DFT results

DFT-PBEsol run on Ta2Ge in I4/mcm, (101)-oriented surface, 4.0-Å-thick slab finished: surface energy σ = 2.2 J/m^2
DFT (r2SCAN) run on YbNiGa in Pnma, (001)-oriented surface, 14.7-Å-thick slab finished: surface energy σ = 1.4 J/m^2
vdW-DF3-opt2 run on Pt2Pd3Cu in P4/mmm, (110)-oriented surface, 5.8-Å-thick slab (remark: doubtful: it includes the strain energy of another functional's geometry) finished: surface energy σ = 2.0 J/m^2
DFT (r2SCAN) run on Ra2GeO4 in I4/mmm, (100) surface, 10.1 Å film finished: surface energy σ = 0.9 J/m^2
hybrid DFT (HSE06) run on Zr2TiSi2 in P4/mbm, (100) surface, 3.4 Å film (remark: doubtful: it includes the strain energy of another functional's geometry) finished: surface energy σ = 2.5 J/m^2
PET-MAD-S 1.6 (machine-learned potential) run on HfPo in P6_3/mmc, (11-20)-oriented surface, 3.7-Å-thick slab finished: surface energy σ = 0.6 J/m^2
optB88-vdW run on TaNb2Al9 in C2/m, (110)-oriented surface, 10.5-Å-thick slab (remark: doubtful: it includes the strain energy of another functional's geometry) finished: surface energy σ = 2.2 J/m^2
SG4 run on Sc5RuAu4 in P4/mmm, (101)-oriented surface, 12.9-Å-thick slab (remark: doubtful: it includes the strain energy of another functional's geometry) finished: surface energy σ = 1.8 J/m^2
DFT (r2SCAN) run on Zn2Ga2Al3 in C2/m, (100) surface, 11.4 Å film finished: surface energy σ = 0.8 J/m^2
PET-OMAD-S (machine-learned potential) run on ZrTa2C3 in I4/mmm, (001)-oriented surface, 20.3-Å-thick slab finished: surface energy σ = 1.8 J/m^2
DFT-PBEsol run on SrYAgSSe2 in Cmcm, (110)-oriented surface, 3.9-Å-thick slab finished: surface energy σ = 0.8 J/m^2
DFT-PBEsol run on La3ZnN in R-3c, (11-20) surface, 10.6 Å film finished: surface energy σ = 1.0 J/m^2